Simulation summary

BEEF-vdW predicts that an ultrathin sheet of ScPoBr (space group Pmmn) (N = 2 layers) has an electron affinity (EA) of 4.68 eV. PBEsol gives the (101) face of MgIn2Po4 (space group I-42m) (film thickness 11.4 Å) an electron affinity (EA) of 4.17 eV. HSE06 predicts that the (010) face of MgCd2Zn2S5 (space group Cm) (film thickness 7.9 Å) has an electron affinity (EA) of 3.50 eV. r2SCAN predicts that the (11-20) surface of CsMgTlCl6 (space group P312) (9.9 Å film) has an electron affinity (EA) of 5.16 eV.